Cl solute at the Σ13 (31-40)/[0001] symmetrical tilt grain boundary of hcp Ru, one solute atom per 0.83 nm² by RPBE (remark: the same calculation in r2SCAN missed its lab check) → ΔE_seg for the most stable segregation site, bulk Ru substitutional reference (negative = attractive) -1.82 eV